DFT results

formula  symmetry  system  method  remark  cell volume per atom [Å^3/atom]
Nb3Ru8Al  R3m  -  DFT (PBEsol)  -  15
Hf2ZrTiO8  R3m  at 6 GPa  PET-OMAD-S (machine-learned potential)  -  10
Cs2LiLuCl6  R-3m  -  SevenNet-l3i5 (machine-learned potential)  -  30
BaCaTi2O6  Pmm2  -  rigid-ion Morse (force field)  doubtful: it relaxed to a cell whose proportions differ from the given one's by over 8%  12
Cd3BeS3Se  P3m1  -  PET-MAD-S 1.6 (machine-learned potential)  -  23
Zn3AlGaO6  R3m  -  SevenNet-l3i5+D3(BJ) (machine-learned potential)  -  11
TiPdGe2  Pmn2_1  -  PET-OMAD-S (machine-learned potential)  -  16
WPtS4  P-6m2  +2% biaxial strain in the (0001) plane  PBE+D3(BJ)  -  19